We ran r²SCAN+rVV10 on polar orthorhombic HfO2 (space group Pca2₁) (biaxial strain -1% in the (001) film plane, domain-wall-free switching through Pbcm with oxygen anions penetrating the cation planes) (remark: not checked against measurements) and found that its energy barrier for polarization reversal is 168.9 meV per formula unit and its spontaneous polarization Ps (half the switched charge along c) is 67.3 μC cm⁻².
We ran DFT (PBEsol) on the band of the antisymmetric Si-Cl stretch of Cl bonded to Si (2 modes per cell) at the reacting site after the step SiCl2(g) + Cl* → SiCl3* (at a surface Si atom) on Cl-terminated Si(001)-(2×1) (simulation cell of 2.4 nm²) (remark: the product may have lower forms) and found that its mean length of the bonds involved in the stretch is 2.039 angstrom.